Simulation summary

## TiFe2Al5 (space group I4/mmm)
MACE-MPA-0 (machine-learned potential) results
remark: doubtful: it relaxed to a cell whose proportions differ from the given one's by over 8%
C44: 106.5 GPa
ν_H: 0.238
polycrystalline P-wave velocity: 7.397 km/s
aggregate shear-wave velocity V_S: 4.335 km/s
Debye temperature from elastic constants: 595.6 K

## Zr4ZnGaC2 (space group P-6m2)
SevenNet-l3i5 (machine-learned potential) results
C44: 74.07 GPa
ν_H: 0.285

## VRh3Ga2 (space group P4/mmm)
SevenNet-l3i5 (machine-learned potential) results
C44: 45.24 GPa
ν_H: 0.398
polycrystalline P-wave velocity: 5.108 km/s
aggregate shear-wave velocity V_S: 2.104 km/s
Debye temperature from elastic constants: 293.5 K

## LuY2Fe3Co6 (space group R-3m)
SevenNet-0 (machine-learned potential) results
C44: 28.44 GPa
highest Gamma-point phonon wavenumber of the calculated cell: 255.0 cm^-1
ν_H: 0.352
polycrystalline P-wave velocity: 4.095 km/s
aggregate shear-wave velocity V_S: 1.959 km/s
Debye temperature from elastic constants: 268.4 K

## TaMo6 (space group R-3m)
EAM (force field) results
C44: 119.6 GPa
ν_H: 0.305
polycrystalline P-wave velocity: 6.044 km/s
aggregate shear-wave velocity V_S: 3.200 km/s
Debye temperature from elastic constants: 423.5 K

## Li2NbVSe4 (space group P-6m2)
SevenNet-0 (machine-learned potential) results
C44: 19.89 GPa
ν_H: 0.288
polycrystalline P-wave velocity: 3.911 km/s
aggregate shear-wave velocity V_S: 2.135 km/s
Debye temperature from elastic constants: 270.3 K

## NiCuSn6 (space group R-3)
SevenNet-0 (machine-learned potential) results
C44: 3.39 GPa
ν_H: 0.469
polycrystalline P-wave velocity: 2.928 km/s
aggregate shear-wave velocity V_S: 0.705 km/s
Debye temperature from elastic constants: 83.64 K

## Ti3Nb3Ge2Si (space group P-62m)
PET-OMAD-S (machine-learned potential) results
C44: 89.07 GPa
ν_H: 0.280
polycrystalline P-wave velocity: 6.127 km/s
aggregate shear-wave velocity V_S: 3.386 km/s
Debye temperature from elastic constants: 446.1 K

## HfZrGa2 (space group I-4m2)
MACE-MPA-0 (machine-learned potential) results
C44: 50.45 GPa
ν_H: 0.256
polycrystalline P-wave velocity: 4.572 km/s
aggregate shear-wave velocity V_S: 2.620 km/s
Debye temperature from elastic constants: 325.1 K

## V4Mo5 (space group I4/mmm)
PET-OMat-S (machine-learned potential) results
C44: 47.82 GPa
ν_H: 0.363
polycrystalline P-wave velocity: 6.001 km/s
aggregate shear-wave velocity V_S: 2.781 km/s
Debye temperature from elastic constants: 380.9 K

## Sc3PtNi2 (space group P4/mmm)
MACE-MPA-0 (machine-learned potential) results
C44: 44.11 GPa
ν_H: 0.331
polycrystalline P-wave velocity: 4.833 km/s
aggregate shear-wave velocity V_S: 2.431 km/s
Debye temperature from elastic constants: 318.0 K

## LaCoIrGe2 (space group I-4m2)
PET-OMat-S (machine-learned potential) results
C44: 77.25 GPa
ν_H: 0.263
polycrystalline P-wave velocity: 4.534 km/s
aggregate shear-wave velocity V_S: 2.572 km/s
Debye temperature from elastic constants: 323.4 K

## NaCd2InS4 (space group I-42m)
PET-OMAD-S (machine-learned potential) results
C44: 19.58 GPa
ν_H: 0.374
polycrystalline P-wave velocity: 4.042 km/s
aggregate shear-wave velocity V_S: 1.813 km/s
Debye temperature from elastic constants: 206.7 K

## CaCuAl (space group I4/mmm)
MACE-MPA-0 (machine-learned potential) results
C44: 26.50 GPa
ν_H: 0.262
polycrystalline P-wave velocity: 5.073 km/s
aggregate shear-wave velocity V_S: 2.882 km/s
Debye temperature from elastic constants: 340.7 K

## Zr3In4 (space group P4/mbm)
PET-MAD-S 1.6 (machine-learned potential) results
C44: 41.79 GPa
highest Gamma-point phonon wavenumber of the calculated cell: 218.4 cm^-1
ν_H: 0.266
polycrystalline P-wave velocity: 4.406 km/s
aggregate shear-wave velocity V_S: 2.486 km/s
Debye temperature from elastic constants: 287.2 K

## ordered Cs0.5Li2.5Bi (space group P3m1)
DFT (PBEsol) results
C44: 0.99 GPa
highest Gamma-point phonon wavenumber of the calculated cell: 428.8 cm^-1
ν_H: 0.326

## In2CS (space group P-4m2)
DFT (LDA) results
C44: 42.58 GPa
ν_H: 0.315
polycrystalline P-wave velocity: 4.985 km/s
aggregate shear-wave velocity V_S: 2.593 km/s
Debye temperature from elastic constants: 317.4 K

## HfTi4C5 (space group I4/m)
MACE-MPA-0 (machine-learned potential) results
C44: 169.8 GPa
ν_H: 0.198
polycrystalline P-wave velocity: 8.728 km/s
aggregate shear-wave velocity V_S: 5.356 km/s
Debye temperature from elastic constants: 797.9 K

## CaZnPH (space group P63mc)
PET-OMAD-S (machine-learned potential) results
C44: 49.14 GPa
ν_H: 0.176
polycrystalline P-wave velocity: 6.088 km/s
aggregate shear-wave velocity V_S: 3.819 km/s
Debye temperature from elastic constants: 495.2 K

## CaMgCu (space group P4/nmm)
PET-MAD-S 1.6 (machine-learned potential) results
C44: 29.12 GPa
ν_H: 0.269

## hexagonal perovskite BaNiO3
LDA+U results
C44: 8.40 GPa
ν_H: 0.360

## In3PAs2 (space group I-4m2)
PET-MAD-S 1.6+D3(BJ) (machine-learned potential) results
C44: 35.47 GPa
ν_H: 0.315
empirical Vickers hardness estimate: 3.853 GPa
polycrystalline P-wave velocity: 4.197 km/s
aggregate shear-wave velocity V_S: 2.181 km/s
Debye temperature from elastic constants: 241.9 K

## BaCa3Pd (space group I4mm)
PET-OMat-S (machine-learned potential) results
C44: 8.66 GPa
ν_H: 0.254
polycrystalline P-wave velocity: 3.220 km/s
aggregate shear-wave velocity V_S: 1.850 km/s
Debye temperature from elastic constants: 178.7 K

## Pt2NiCu3 (space group I41/amd)
MACE-MPA-0 (machine-learned potential) results
C44: 86.08 GPa
ν_H: 0.347
polycrystalline P-wave velocity: 4.259 km/s
aggregate shear-wave velocity V_S: 2.062 km/s
Debye temperature from elastic constants: 292.3 K